[DFT-PBEsol] B1 ScS(001) slab, film thickness 10.3 Å: electron work function = 2.88 eV
[DFT (LDA)] ordered Ba0.5Ca0.5AuSi [Pmm2, No. 25]: electronic density of states near the Fermi level (within about 0.4 eV) = 0.562 states/eV per atom
[vdW-DF-cx] ordered W0.5Mo0.5S0.5Te1.5 [Cm, No. 8], atomically thin sheet, 3-layer stack: theoretical E_g = 0.40 eV
[DFT-HSE06] alpha-Ge(001) slab, hydrogen-terminated film, 17.3 Å thick: theoretical E_g = 1.12 eV
[HSE06@PBE] 4H-CdI2 [P6_3mc, No. 186], atomically thin sheet, 2-layer stack: ionization energy = 6.82 eV
[MACE-MPA-0+D3(BJ) (machine-learned potential)] ordered Hf0.75Zr0.25O2 [P1, No. 1]: G_VRH = 106.3 GPa, E_VRH = 273.8 GPa, highest phonon frequency at q = 0 for the cell used in the calculation = 706.3 cm⁻¹, E_mix (ref. ZrO2 and HfO2, both Pca21) = 1.898 meV per atom, polycrystalline Poisson's ratio ν (Hill average) = 0.288, longitudinal sound speed in the polycrystalline material = 6.189 km/s
[DFT-PBEsol] Zr4C3N [Pm-3m]: electronic density of states near the Fermi level (within about 0.4 eV) = 0.201 states/eV per atom, E_mix (ref. ZrN and ZrC, both Fm-3m) = -39.84 meV per atom
[PET-OMat-S+D3(BJ) (machine-learned potential)] B5N2P3(010) slab [Imm2, No. 44], film thickness 7.4 Å: surface energy = 2.26 J/m^2